{"formula": "Cr2Mn6Nb3Zr", "sg": "Cm", "case": "(20-1)-oriented surface", "xc": "r²SCAN", "surface energy per unit area [J m⁻²]": 2.44}
{"formula": "BeCr2O4 (beryllium chromite)", "sg": "Fd-3m", "case": "(210)-oriented surface", "xc": "r²SCAN", "remark": "may be polar", "surface energy per unit area [J m⁻²]": 2.04}
{"formula": "Co16MgS32Zn7", "sg": "P-43m", "case": "(110)-oriented surface, NSP calculation", "xc": "r²SCAN", "remark": "may be polar", "surface energy per unit area [J m⁻²]": 1.08}
{"formula": "Fe3LaO6", "sg": "C2", "case": "(21-1)-oriented surface", "xc": "r²SCAN", "remark": "perhaps lowered by a distortion", "surface energy per unit area [J m⁻²]": 0.88}
{"formula": "Ag3F8", "sg": "P2_1/c", "case": "(110)-oriented surface", "xc": "r²SCAN", "remark": "perhaps lowered by a distortion", "surface energy per unit area [J m⁻²]": 0.33}
{"formula": "Bi6Ca15CrMn2N6", "sg": "P4/mmm", "case": "(100)-oriented surface", "xc": "r²SCAN+rVV10", "surface energy per unit area [J m⁻²]": 0.96}
{"formula": "C3Cr2GaTi2", "sg": "P6_3/mmc", "case": "(0001)-oriented surface", "xc": "r²SCAN", "surface energy per unit area [J m⁻²]": 1.93}
{"formula": "perovskite GaO3Y", "sg": "Pnma", "case": "(001)-oriented surface", "xc": "r²SCAN", "surface energy per unit area [J m⁻²]": 1.53}
{"formula": "In(OH)3 (indium trihydroxide)", "sg": "R-3", "case": "(02-21)-oriented surface", "xc": "r²SCAN+rVV10", "surface energy per unit area [J m⁻²]": 0.97}
{"formula": "Mo4Nb2W3", "sg": "P-3m1", "case": "(01-13)-oriented surface", "xc": "r²SCAN", "surface energy per unit area [J m⁻²]": 3.57}
{"formula": "Ba5O13Re2Ti2", "sg": "Cmcm", "case": "(010)-oriented surface", "xc": "r²SCAN", "surface energy per unit area [J m⁻²]": 0.44}
{"formula": "AlHfLiPt", "sg": "F-43m", "case": "(221)-oriented surface", "xc": "r²SCAN", "remark": "may be polar", "surface energy per unit area [J m⁻²]": 1.90}
{"formula": "BaCl2 (barium dichloride)", "sg": "I4_1/amd", "case": "(213)-oriented surface", "xc": "r²SCAN+rVV10", "remark": "perhaps lowered by a distortion", "surface energy per unit area [J m⁻²]": 0.26}
{"formula": "Zr4TaWTc4C5", "sg": "Pma2", "case": "(010) surface", "xc": "GGA-PBEsol", "surface energy per unit area [J m⁻²]": 2.12}
{"formula": "CrFe4Mn3Ti3Zr", "sg": "Pm", "case": "(100)-oriented surface", "xc": "r²SCAN", "surface energy per unit area [J m⁻²]": 2.33}
{"formula": "BiGaO3", "sg": "P3_1", "case": "(2-1-11)-oriented surface", "xc": "r²SCAN", "surface energy per unit area [J m⁻²]": 0.90}
{"formula": "AsS15Sm16", "sg": "Pmmm", "case": "(130)-oriented surface", "xc": "r²SCAN", "surface energy per unit area [J m⁻²]": 0.93}
{"formula": "Fe4NbSn2Zr", "sg": "P4/mmm", "case": "(101)-oriented surface", "xc": "r²SCAN+rVV10", "surface energy per unit area [J m⁻²]": 2.07}
{"formula": "As2BaCd2O8", "sg": "R-3", "case": "(0001)-oriented surface", "xc": "r²SCAN", "surface energy per unit area [J m⁻²]": 0.51}
{"formula": "As4MoNb4", "sg": "I4/m", "case": "(210)-oriented surface", "xc": "GGA-PBEsol", "surface energy per unit area [J m⁻²]": 1.36}
{"formula": "Co2Hf3Pd13Sn2", "sg": "C2/m", "case": "(100)-oriented surface", "xc": "GGA-PBEsol", "surface energy per unit area [J m⁻²]": 1.85}
{"formula": "Bi2CdInRb", "sg": "P2_1/m", "case": "(010)-oriented surface", "xc": "r²SCAN+rVV10", "surface energy per unit area [J m⁻²]": 0.39}
{"formula": "rock salt stannous telluride", "sg": "Fm-3m", "case": "(110)-oriented surface", "xc": "r²SCAN+rVV10", "surface energy per unit area [J m⁻²]": 0.41}
{"formula": "Cs12Pb5S4Sn3Ti", "sg": "P1", "case": "(001)-oriented surface", "xc": "r²SCAN+rVV10", "remark": "may be polar", "surface energy per unit area [J m⁻²]": 0.24}